DFT results

| compound | space group | method | result |
|---|---|---|---|
| NiAlO₂ | R3̄m | r²SCAN+U | shear modulus 93.1 GPa; Young's modulus 239 GPa |
| K₂Ni₂F₉ | P3m1 | r²SCAN+U | volume 14 Å³ per atom |
| barium platinate | P6₃/mmc | r²SCAN | density 8.24 g/cm³; energy above competing phases 43 meV/atom; cohesive energy 4.92 eV/atom |
| Te₂BrCl | C2/m | r²SCAN+D4 | density 4.76 g/cm³; energy above competing phases 24 meV/atom |
| MgCuP | Pnma | DD-r²SCANH with spin-orbit coupling | excess of the least direct gap over the band gap by DD-r2SCANH 0.91 eV |
| rosiaite (lead metaantimonate) | - | GGA-PBE | density 6.60 g/cm³; energy above competing phases -112 meV/atom; cohesive energy 4.38 eV/atom |
| PbHgF₈ | P1̄ | r²SCAN | volume 15 Å³ per atom |
| strontium hydroxide bromide | P2₁3 | r²SCAN+rVV10 | volume 19 Å³ per atom |
| CoMoO(PO₄) | Pnnm | r²SCAN+U | largest atomic moment 2.49 μB; magnetisation 0.00 T; lead of parallel spins over the best other order -133 meV per magnetic atom |
| Y₂Mn₃Ru | P6₃/mmc | r²SCAN | largest atomic moment 3.70 μB; magnetisation 0.00 T; size of the spin polarisation at Fermi level 0.0 %; lead of parallel spins over the best other order -231 meV per magnetic atom |
| MnTcF₆ | R3̄ | r²SCAN+U | net magnetic moment 0.2 μB per atom |
| Na₄Si₅N₈ | P2₁2₁2 | r²SCAN | density 3.09 g/cm³; energy above competing phases 39 meV/atom; cohesive energy 4.93 eV/atom |
| IrTeCl | P3̄ | HSE | calculated band gap 1.7 eV |
| LiBe2MoO4 | R-3m | r²SCAN+U | net magnetic moment 0.4 μB per atom |
| Zn2GaAlTe4 | I-42m | r²SCAN+rVV10 | formation energy -0.3 eV per atom |
| NiPuCl₆ | R3̄ | r²SCAN+U | volume 25 Å³ per atom |